When the reaction P=O + HCl → P(Cl)-OH of one molecule with one P=O bond in PSG with a cation fraction P/(P + Si) of 1/9 (model Si32P4O74) (site picked for a low transition state and a low product: 1.45 Å double bond, attacked P coordinated by 4 O, double-bond O coordinated by 1 P) is calculated with r²SCAN+rVV10 (remark: barely checked against measurements; the glass is a bond-switching model; probably about 0.2 eV too low, to judge by coupled cluster on molecules; a higher saddle may lie on the way), the ΔE‡ (relative to the separated gas molecule and glass) is 0.87 eV and the activation barrier ΔE‡ referenced to the molecule's most stable precursor state at the bond is 0.05 eV.